First-principles data

compound  symmetry  system  method  remark  result
MoNb₃CN₂(100) surface  Immm  6.5-Å-thick slab  WC  -  theoretical energy band gap 0.0 eV
Fe4CoGa  P4/mmm  (110) surface, 8.1 Å film  DFT (r2SCAN)  -  E_surf 2.0 J m-2
ZnLa₂BaS₅  I4/mcm  La-site Hf (HfLa), site fraction 1/8  DFT (r2SCAN)  -  net spin magnetisation per cell 1 μ_B; largest local magnetic moment (spin contribution) 0.338 μ_B
AlWO₄  C2/m  Al-site Ir (IrAl), site fraction 1/8  r2SCAN0  -  theoretical max. energy gap near EF 2.926 eV; theoretical gap between the highest occupied and lowest unoccupied levels 2.926 eV
Zn₃AgTi₁₂  P4/mmm  -  HISS  -  density of states within about 0.4 eV of the Fermi energy 0.822 states/eV per atom
D03 Fe3Ga  Fm-3m  Sn substituting for Ga, 25% Sn  HISS  doubtful: the cells may be in different spin or electronic states, so their differences needn't come from the stated change  density of states within about 0.4 eV of the Fermi energy 0.389 states/eV per atom; degree of spin polarisation around EF -39.66 %; net spin magnetisation per cell 33.94 μ_B; largest local magnetic moment (spin contribution) 3.318 μ_B
Co4B6O13  I-43m  Bi substituting for Co, 1 in 8  r2SCAN+rVV10  not the ground state; doubtful: the run may have ended in a false, metastable or unconverged electronic or spin state  energy of substitution 1.8 eV
SnSr₂BaO  P4/mmm  -  AM05  -  isotropic aggregate VS 2.570 km s⁻¹; θD from elastic constants 275.9 K
Sn₄Sb₂TeSe  Fmm2  neutral Te antisite on the Sn site (TeSn) (next to 2 Sb, 2 Se and 2 Te), 32-site supercell, all Δμ = 0 relative to the elemental phases  PET-OMAD-S (machine-learned potential)  -  formation energy 0.6 eV
TiSiO4  P63mc  (10-10) surface, 4.8 Å film  MACE-MPA-0 (machine-learned potential)  -  E_surf 1.1 J m-2
ScRuCo2C  P4/mmm  -  MACE-MPA-0 (machine-learned potential)  -  C44 74.43 GPa; Hill-averaged Poisson ratio 0.289; polycrystalline longitudinal elastic wave velocity vl 6.137 km s⁻¹; isotropic aggregate VS 3.344 km s⁻¹; θD from elastic constants 486.6 K
Cu3Au-type Ni₃Pt  -  Pt-site Re (RePt), site fraction 1/8  DFT (r2SCAN)  -  a-axis lattice constant 3.617 angstrom; average nearest-neighbor distance at the 12-coordinate dopant site 2.524 angstrom; atomic volume change ΔΩ/Ω0 -0.459 %